DFT results

| Compound | Symmetry | Case | Method | D(E) averaged from about 0.4 eV below to about 0.4 eV above E_F [states/eV per atom] |
|---|---|---|---|---|
| SrLaRu2Ge2 | P4mm | Ga substituting for Ge (site 1 of 2), 1 in 8 | MVS | 0.597 |